Simulation summary

DFT-PBEsol gives intermetallic NbRhCo4 in F-43m, no. 216 (collinear uudd ordering) an average nearest-neighbor distance ⟨d_NN⟩ of 2.456 Å.
DFT-PBEsol predicts that TiNiCo2 in P4/mmm (at 7.5 GPa) has a V/N of 10.8 A^3/atom.
HSE12s gives the barium lanthanum manganese sulfide BaLaMn2S5 in P4/mmm, no. 123 a maximum site-projected spin moment of 4.287 Bohr magnetons.
DFT (LDA) gives intermetallic Fe2Pd3 in Cmcm, no. 63 (spin spiral, turn angle 90°) a magnetic moment per atom of 0.00 μ_B/atom.
DFT-PBEsol predicts that LaCo2Ge2 in I4/mmm has a calculated E_gap of 0.00 eV.
CHGNet 0.3.0+D3(BJ) (machine-learned potential) predicts that ordered In0.625Ga0.375As0.625Sb0.375 in R3m, no. 160 (biaxially strained by -1.2% in the (0001) plane) (remark: doubtful: it relaxed to a cell whose proportions differ from the given one's by over 8%) has an energy relative to the unstrained structure of 0.354 meV atom⁻¹ and an avg. in-plane stress (+ = tension) of -0.212 GPa.
DFT-HSE06 gives monoclinic niobium(IV) telluride (uniaxial [010] strain of +2.25%) a density of states N(E) averaged over approximately E_F ± 0.2 eV of 0.287 states/eV per atom.
PBEsol+U predicts that the copper gallium chloride CuGaCl4 in I-4, no. 82 has an effective mass of electrons of 0.51 m_e.
GW (G0W0 from HSE06) gives C2Cl4N3P in Cmcm, no. 63 (at p = 4 GPa) a calculated smallest direct gap of 5.948 eV.
GFN1-xTB (tight binding) predicts that Ga2Al2NP3 in P3m1, no. 156 (uniaxial [0001] strain of -1.5%) has a V/N of 19.6 A^3/atom.
DFT-PBEsol predicts that Cu2SnTe3 in Imm2 (at 2 GPa) has a V/N of 27.0 A^3/atom.
SCAN gives the cesium chromium telluride CsCrTe2 in R3m, no. 160 an effective mass of electrons of 0.36 m_e.
r²SCAN+rVV10 predicts that intermetallic La4NiPt3Sn2 in Cm, no. 8 (+2% biaxial (010) strain at constant perpendicular cell length) has a density of states N(E) averaged over approximately E_F ± 0.2 eV of 0.665 states/eV per atom.
HLE16 predicts that Pb3Zn3Se5Te in P3m1, no. 156 has a hole effective mass m_h* harmonically averaged over directions of 0.456 m_e.
DFT-r2SCAN predicts that the lead tin selenide PbSn4Se5 in R-3m, no. 166 has a calculated density of 6.455 g/cm^3, an average nearest-neighbor distance ⟨d_NN⟩ of 3.018 Å, a cell parameter a of 4.278 Å, a cell length c of 52.44 Å and a mean distance between the selenium site and the 6 closest atoms of 3.026 Å.
DFT-r2SCAN predicts that VNi in P4/mmm has a cell parameter a of 2.498 Å, a cell length c of 3.709 Å, a calculated density of 7.863 g/cm^3 and an average nearest-neighbor distance ⟨d_NN⟩ of 2.498 Å.